First-principles data

Sc on Si's site next to a vacancy of C in 4H-SiC [P63mc] (4H polytype, charge 0, spin 1/2, on the hexagonal site of C and the quasi-cubic site of Si, about Cs symmetry, nucleus: Si with 4 C at 1.88 to 1.89 Å, 6.28 Å from the atom with the most spin, mean of 2 alike) was studied in HSE06 hybrid DFT (remark: the isotropic part lacks core polarization), where its principal ²⁹Si hyperfine value (smallest in size) equals -13.0 MHz, its principal ²⁹Si hyperfine value (middle in size) equals -13.4 MHz and its principal ²⁹Si hyperfine value (largest in size) equals -16.7 MHz.

Within HSE06 hybrid DFT, Bi on Si's site next to C on Si's site in diamond cubic Si [Fd-3m] (charge 0, spin 1/2, about C3v symmetry, nucleus: Si with 4 Si at 2.35 to 2.36 Å, 5.6 Å from the atom with the most spin, mean of 3 alike) (remark: the isotropic part lacks core polarization) is found to have a principal ²⁹Si hyperfine value (smallest in size) of -15.6 MHz, a principal ²⁹Si hyperfine value (middle in size) of -15.9 MHz and a principal ²⁹Si hyperfine value (largest in size) of -18.0 MHz.

Within HSE06 hybrid DFT, substitutional C on the Si site adjacent to substitutional Zr on the Si site in α-quartz silica [P3221, no. 154] (charge -1, spin 1/2, about C1 symmetry, nucleus: Si with 4 O at 1.60 to 1.62 Å, 2.54 Å from the atom with the most spin) (remark: a lower, rearranged state exists; the isotropic part lacks core polarization) is found to have a principal ²⁹Si hyperfine value (smallest in size) of -20.3 MHz, a principal ²⁹Si hyperfine value (middle in size) of -20.4 MHz and a principal ²⁹Si hyperfine value (largest in size) of -26.6 MHz.